{"formula": "C(ads) on Mo(321) predosed with C to 9.0 atoms per nm²", "case": "1.11 nm² surface supercell", "xc": "RPBE//rev-vdW-DF2", "remark": "the same calculation in rev-vdW-DF2 missed its lab check on clean surfaces; the surface itself rearranges; the search may have missed a lower arrangement of the layer; may include a further rebuilding of the surface", "energy of formation from CH4(g) and H2(g) [eV]": 1.18, "change in adsorbate binding energy from the clean surface (positive = weakened, negative = strengthened) [eV]": -0.16}
{"formula": "N2 molecule at an interstitial site in amorphous InGaZnO with an In:Ga:Zn ratio of 1:1:4", "case": "mean over sites beside voids", "xc": "HSE06 (relaxed in HSE06)", "remark": "a learned potential made the glass; not checked against measurements; a lower hop is often missed; one hop doesn't show how mobile it is", "lowest single-hop diffusion barrier for N2 (q = 0) [eV]": 1.79}
{"formula": "orthorhombic TiSi", "sg": "No. 62", "case": "vacancy-assisted Al migration, Si-site substitution plus Si vacancy, b < c < a cell convention", "xc": "PBEsol on r2SCAN geometries", "remark": "not checked against measurements; activation energies built on it missed their lab check", "activation energy for migration in the [100] direction [eV]": 2.90, "upper bound on the 3D migration barrier [eV]": 3.04, "highest saddle-point energy for solute jumps, relative to the most stable solute–vacancy pair [eV]": 2.85}
{"formula": "dissociation of adsorbed WF6 into adsorbed WF5 and F on W-covered, Si-terminated tetragonal WSi2(112) (18.5 W nm⁻²)", "case": "1.24 nm² surface supercell", "xc": "harmonic transition-state theory on optB88-vdW//rev-vdW-DF2", "remark": "the same calculation in rev-vdW-DF2 missed its lab check on clean surfaces' barriers; the layer is metastable; only an estimate, as no saddle converged; may be too fast, as any rise to the separated fragments isn't counted", "log10 of the probability of reaction per surface impingement from the gas at 300 °C": 0.0}
{"formula": "N/NiAl(110) with 4.3 N atoms nm⁻² adsorbed on the originally clean surface", "case": "surface unit cell of 0.92 nm²", "xc": "r2SCAN+rVV10", "remark": "a rebuilt layer, which a real surface needn't reach; this method missed its lab check on level shifts", "work function shift with respect to the unmodified surface [eV]": -0.41}
{"formula": "the gas-phase insertion Si(CH3)4 + SiHCl → CH3SiHClSi(CH3)2CH3", "xc": "PW6B95-D3(BJ)//ωB97X-D3(BJ)", "enthalpy change from reactants to products at 298 K [kJ mol⁻¹]": -191.0}
{"formula": "non-crystalline In–Ga–Zn oxide with [In]:[Ga]:[Zn] = 3:1:2", "case": "O atom (bonded to 4 In; 3.72 Å from the defect) at an O vacancy (charge +2; the missing O was bonded to 1 In, 1 Ga and 1 Zn; nearest metals Zn at 1.8 Å, Ga at 2.0 Å, In at 2.6 Å, In at 3.3 Å and In at 3.4 Å)", "xc": "r2SCAN", "remark": "not checked against measurements; a learned potential made the glass; the structure isn't a minimum in HSE06; without the cell's charged background, about 0.2 eV higher per unit of positive charge; with the core hole its sign may differ", "initial-state O 1s core-level shift (CLS) from the mean O binding energy in the defect-free film [eV]": 0.16, "O 1s binding energy shift in the initial-state approximation, relative to the same atom without the defect [eV]": 0.23}
{"formula": "C-type Sc2O3", "case": "complex formed by a Mg-on-Sc substitution and a F-on-O substitution, net charge 0, on the scandium lattice site with 6 Sc–O bonds of 2.12 Å", "xc": "r2SCAN", "remark": "such values missed their lab check, which had only other elements", "initial-state Sc 2p ΔBE referenced to the defect-free host (1 atom, distance to defect center 2.6 Å, algebraic minimum over 2 nonequivalent sites at that distance) [eV]": 0.11, "initial-state Sc 2p core-level binding energy shift relative to the pristine crystal for an atom 2.6 Å from the defect center (higher value of 2 inequivalent site types at that distance) [eV]": 0.18, "initial-state shift in Sc 2p core-electron binding energy (ΔCEBE) from its perfect-crystal value, for a single atom 3.0 Å from the defect center [eV]": 0.20, "initial-state Sc 2p core-level binding-energy shift relative to the perfect crystal, averaged over 2 atoms 4.0 Å from the defect center [eV]": -0.13}
{"formula": "wurtzite AlN", "sg": "P63mc", "case": "Sc on Al's site next to a vacancy of N, charge 0, spin 1/2, about Cs symmetry, nucleus: N with 4 Al at 1.89 to 1.92 Å, 3.58 Å from the atom with the most spin, mean of 2 alike", "xc": "HSE06", "smallest-magnitude principal value of the ¹⁴N hyperfine tensor [MHz]": 4.97, "nitrogen-14 hyperfine interaction tensor eigenvalue with the middle absolute value [MHz]": 5.05, "¹⁴N hyperfine A-tensor eigenvalue with the largest absolute value [MHz]": 7.07, "part of the ¹⁴N hyperfine constant a_iso due to core-electron spin polarization [MHz]": -0.47}
{"formula": "3C-SiC", "case": "Mg-on-C substitution, neutral, off-site Mg, vacancy–interstitial-like, defect concentration 1×10²⁰ cm⁻³, 300 K, RTA", "xc": "PBEsol (partly with r2SCAN force constants) + T-matrix and Boltzmann transport", "remark": "the same calculation in r2SCAN missed its lab check; may not be converged in the phonon mesh; from a small supercell, whose images affect the defect strongly", "upper cutoff frequency for 50% of the cumulative phonon thermal conductivity [THz]": 1.8, "MFP below which phonons contribute 50% of the lattice thermal conductivity [nm]": 2700}
{"formula": "non-crystalline In–Ga–Zn oxide with [In]:[Ga]:[Zn] = 2:3:1", "case": "O atom (of those within 4 Å) whose 1s level changes most at an O vacancy holding one H (charge -1; with two electrons trapped on metals)", "xc": "HSE06 ΔSCF on r2SCAN geometries", "remark": "not checked against measurements; a learned potential made the glass; some sites may ionize in a larger cell; some sites aren't minima in HSE06; some sites include a lasting rearrangement of the glass; most sites are probably less stable than at charge +1", "intersite spread in the chemical shift of the O 1s photoelectron binding energy (1σ, 30 sites) [eV]": 0.53}
{"formula": "monoclinic HfO2", "sg": "P21/c", "case": "Sn on Hf's site next to Ta on Hf's site, net spin 1 μB at charge 0 and 0 μB at charge -1", "xc": "r2SCAN", "remark": "one charge is never the lowest (negative U); such barriers missed their lab check, and real ones can be far lower", "Marcus activation energy for electron capture by the defect in charge state 0 [eV]": 0.01}
{"formula": "threefold-coordinated Si atom with one dangling bond and three O neighbours, near the interface between SiO2 and Si(110)", "case": "4.3 Å into the amorphous SiO2 from interface 2, total charge 0, reaction: Si-H + HCl → Si-Cl + H2", "xc": "HISS", "remark": "one path at one site in one model; the reactants have a lower arrangement; not checked against measurements", "activation energy of the forward reaction [eV]": 1.20, "reaction energy [eV]": -1.50}
{"formula": "hafnium replacing one silicon atom in the topmost atomic plane of the cobalt/silicon-terminated (110) surface of CoSi2", "xc": "RPBE on rescaled rev-vdW-DF2 geometries", "remark": "the same calculation in rev-vdW-DF2 missed its lab check on pure metals", "substitution energy of Hf for Si relative to bulk Hf and bulk Si [eV]": -0.03, "energy of the impurity at this site relative to the same kind of site 3.8 Å deep (negative means more stable here) [eV]": -0.35}
{"formula": "amorphous In-Zn oxide (In:Zn = 1:1)", "case": "O atom (bonded to 2 In and 2 Zn; 2.94 Å from the defect) at an O vacancy holding one H (charge +1; as H on metal; the missing O was bonded to 3 In; nearest metals In at 1.9 Å, In at 2.3 Å, In at 2.6 Å, Zn at 3.3 Å and Zn at 3.3 Å)", "xc": "LAK on r2SCAN geometries", "remark": "such values missed their lab check; a learned potential made the glass; includes a lasting rearrangement of the glass", "¹⁷O quadrupolar coupling constant C_Q [MHz]": 1.86}
{"formula": "MgZnO2", "sg": "Pmc21", "case": "Cu on Zn's site, an ordered alloy", "xc": "r2SCAN with HSE06 band edges", "remark": "this method missed its lab check", "maximum stable charge state [e]": 1, "lower limit of the stable charge states [e]": -1}